Simulation summary

r2SCAN+rVV10 gives a capacitor at V = 0 (film: wurtzite ZnO (0001), both electrodes: ZrN (111) with Zr termination) (8 cation planes thick, rock-salt ZrN strained to fit the film, single domain, at the interface that the polarization points away from) (remark: not checked against measurements; an interface reacted) an areal density of contacts from the film's O to the electrode's Zr of 33.3 per nm², a shortest length of contacts from the film's O to the electrode's Zr of 2.09 Å and a mean length of contacts from the film's O to the electrode's Zr of 2.10 Å.